Calculated properties

One H2O molecule in amorphous Ga2O3 (at one cell's lowest site, centred 2.59 Å from the nearest atom of the undisturbed glass, closest contact H to O 1.43 Å) was studied in r2SCAN on r2SCAN+rVV10 geometries (remark: not checked against measurements; a learned potential made the glass; bonds of the glass change; for the intact gas, which may also react with the glass), where its incorporation energy E$_{inc}$ (free-gas reference, negative means bound) equals -0.76 eV. Within LC-ωPBE-D3(BJ)/SMD//B3LYP-D4, the attack of aqueous HF$_{2}$⁻, accompanied by NH$_{4}$⁺, that breaks the Ge–Ge bond of the Ge cluster model GeH$_{2}$(GeH$_{3}$)-GeH$_{3}$ (3 further explicit waters, etchant at 1 mol/L, its parts already together, direct path with no adduct) (remark: this method missed its lab check; ωB97M-V's barriers for Ge and SiGe are far above those from measured etch rates) is found to have a Δ‡G at 25 °C (greatest increase from the reactants or any preceding local minimum) of 167.6 kJ mol⁻¹ and a log10 of the per-bond transition state theory rate in s⁻¹ at 25 °C with 1 M preformed etchant complex of -16.6. the gas-phase ion-pair formation e⁻ + IrCp(N2) → IrCp⁻ + N2⁺ + e⁻ was studied in ωB97M-V//ωB97X-D3(BJ) (remark: not checked against measurements), where its thermochemical threshold E$_{th}$(0 K) equals 16.25 eV. the gas-phase dissociative electron attachment e⁻ + AsH3 → AsH2 + H⁻ was studied in PBE0-D3(BJ)//ωB97X-D3(BJ) (remark: not checked against measurements), where its thermochemical threshold E$_{th}$(0 K) equals 2.45 eV. The reaction HfCp(NMe2)3 → C11H22HfN3* + H* (by C-H scission; HfCp(NMe2)3 = (cyclopentadienyl)tris(dimethylamido)hafnium) at a full inhibitor layer of 1,2,4-triazole (bound by triazole → C2H3N3*; 3.8 per nm²) on clean Ru(0001) surface (1.57 nm² cell) was studied in r2SCAN+rVV10, where its interatomic distance between the reacting carbon and hydrogen atoms at the transition state equals 1.83 Å, its interatomic distance between the reacting hydrogen and ruthenium atoms at the transition state equals 1.72 Å and its interatomic distance between the reacting carbon and ruthenium atoms at the transition state equals 2.62 Å. Within B3LYP-D4/C-PCM, the aqueous cleavage of the Si-Si bond of Si(AsH2)(SiH3)(OH)-SiH3 (a cluster model of silicon with arsenic) by HF (3 further explicit waters, etchant at 1 mol/L, associative path) (remark: this method missed its lab check) is found to have a free-energy increase ΔG at 25 °C between the two states identified by ωB97M-V as setting the barrier of 111.0 kJ mol⁻¹. Within r2SCAN+rVV10, the etch step (*O)2SiF2 + COF2(g) → (*O)SiF3 + *OCOF (COF2 breaking the Si-O back bond; once the site has reacted with 1 HF) on α-cristobalite SiO$_{2}$(101) surface with a coverage of 4.9 F/nm² (1.63 nm² cell) (remark: this method missed its lab check on barriers) is found to have an activation energy from the adsorbed state of 1.79 eV, an E$_{TS}$ (relative to separated reactants) of 1.49 eV, a reverse barrier of 1.78 eV and an overall activation energy (maximum energy increase from any state to any subsequent state) of 1.79 eV. An O atom (in CO; bonded to C) of reacted Mo(CO)6 (split into C5MoO5 (on Mo and O) and CO (on Mo)) on Mo(110), with half a layer of O in threefold hollows (2×1) (coverage 0.89 per nm²) was studied in PBEsol ΔSCF on r2SCAN+rVV10 geometries (remark: its lab check passed, but had no case like this; other products may be lower), where its O 1s core-level binding energy (CLBE, Fermi-level reference, aligned to one measured peak) equals 531.44 eV. V_O + N near the interface of a-HfO$_{2}$ on a-In$_{2}$O$_{3}$ (1.0 Å into the amorphous HfO2 from interface 1) was studied in TASK (remark: one site in one model; includes a wider rearrangement of the stack; the same calculation in HSE06 missed its lab check), where its trap energy E$_{T}$ − E$_{V}$ for the +4/+2 transition, with respect to the a-In$_{2}$O$_{3}$ valence band equals 1.30 eV and its trap energy E$_{T}$ − E$_{V}$ for the +2/-1 transition, with respect to the a-In$_{2}$O$_{3}$ valence band equals 0.91 eV. The hafnium self-interstitial (Hf$_{\mathrm{i}}$) in monoclinic HfO$_{2}$ [P2$_{1}$/c, No. 14] (charge +1, spin 1/2, about C1 symmetry, nucleus: Hf with 7 O at 2.11 to 2.47 Å and 2 Hf at 2.56 to 2.72 Å, part of the defect and with the most spin) was studied in PBEsol on HSE06 geometries, where its site spin magnetisation (Voronoi-cell integration) equals 0.318 electrons. A substitutional yttrium atom (Y$_{\mathrm{Si}}$) in diamond cubic Si [Fd$\bar{3}$m, No. 227] (charge 0, spin 1/2, about C1 symmetry, nucleus: Si with 3 Si at 2.32 to 2.35 Å and 1 Y at 2.80 Å, part of the defect and with the most spin) was studied in HSE06 (remark: sensitive to the k-mesh; rough, as it's sensitive to the k-mesh; the isotropic part lacks core polarization), where its ²⁹Si principal hyperfine coupling constant (smallest in magnitude) equals -263 MHz, its ²⁹Si principal hyperfine coupling constant (intermediate in magnitude) equals -263 MHz and its ²⁹Si HF tensor principal value A$_{ii}$ (largest in magnitude) equals -387 MHz. Within LAK on r2SCAN geometries, an O atom (bonded to 1 In, 1 Ga and 1 Zn; 3.37 Å from the defect) at an O vacancy holding two H (charge 0; as two H on metals; the missing O was bonded to 2 In and 1 Ga; nearest metals In at 2.0 Å, Ga at 2.0 Å, In at 2.9 Å, Ga at 3.6 Å and Ga at 3.9 Å) in am-InGaZnO$_{4}$ (remark: such values missed their lab check; a learned potential made the glass; includes a lasting rearrangement of the glass) is found to have a ¹⁷O quadrupole coupling C_Q (eQV_zz/h) of 5.42 MHz. Within HSE06 on r2SCAN geometries, an O atom (bonded to 2 In and 1 Ga; 3.40 Å from the defect) at interstitial H (charge -1; as H on metal; nearest metals In at 1.8 Å, In at 2.1 Å, Ga at 3.3 Å, Zn at 3.4 Å and In at 3.6 Å) in amorphous mixed oxide of indium, gallium and zinc in the atomic proportions 2:2:1 (remark: such values missed their lab check; a learned potential made the glass; usually not the lowest form at this charge) is found to have a ¹⁷O quadrupole coupling C_Q (eQV_zz/h) of 5.88 MHz. Within PBEsol (partly with r2SCAN force constants) + T-matrix and Boltzmann transport, germanium replacing carbon (Ge$_{\mathrm{C}}$) in 4H-SiC (4H polytype, hexagonal (h) C site, charge +1, 1 unpaired electron, no free-carrier scattering, 1e20 defects/cm³) (remark: the same calculation in r2SCAN missed its lab check on dopants that give free carriers; the defect's scattering is probably a little low; leaves out scattering by the defect's spin or reorientation; rough, as its electronic state depends on the k-points; sensitive to a small gap between the defect's levels) is found to have an average defect scattering rate of 2 THz phonons from the force-constant difference alone of 0.71 ns⁻¹, an average defect scattering rate of 3 THz phonons from the force-constant difference alone of 3.8 ns⁻¹, an average defect scattering rate of 4 THz phonons from the force-constant difference alone of 14 ns⁻¹, an average defect scattering rate of 6 THz phonons from the force-constant difference alone of 97 ns⁻¹, an average defect scattering rate of 8 THz phonons from the force-constant difference alone of 200 ns⁻¹ and an average defect scattering rate of 12 THz phonons from the force-constant difference alone of 94 ns⁻¹. Within r2SCAN+rVV10//rev-vdW-DF2, AlH$_{2}$(CH$_{2}$CHCH$_{2}$) adsorbed on the Al/Ir-terminated IrAl(110) surface (remark: the same calculation in rev-vdW-DF2 missed its lab check on binding energies; a bond is so stretched that an adsorbate may be little more than its pieces) is found to have a free energy of adsorption with harmonic vibrational contributions at 200 °C and 10 Pa of -2.94 eV, a free energy of adsorption with harmonic vibrational contributions at 300 °C and 10 Pa of -2.68 eV and a free energy of adsorption with harmonic vibrational contributions at 400 °C and 10 Pa of -2.42 eV. the reaction Ir(EtCp)(chd)(g) + 69/2 N2O(g) → Ir(s) + 13 CO2(g) + 69/2 N2(g) + 17/2 H2O(g) (chd: 1,3-cyclohexadiene) was studied in CCSD(T) with measured sublimation enthalpies, where its enthalpy change of the reaction at 298 K equals -106.90 eV.